Simulation summary

With DFT-r2SCAN, we obtain for N on Si's site next to S on Si's site in diamond cubic Si (Fd-3m) (charge 0, C3v symmetry) a mean distance from N to 3 Si neighbours (for the defect's N, 64-site cell, one k-point) of 1.833 Å, a mean distance from S to 3 Si neighbours (for the defect's S, 64-site cell, one k-point) of 2.317 Å and a net spin moment of 1 μB.

With HSE06 at r2SCAN's lattice, we obtain for N on C's site next to a vacancy of C in 4H-SiC (P63mc) (4H polytype, charge -1, Cs symmetry) a mean distance from N to 3 Si neighbours (for the defect's N) of 1.794 Å.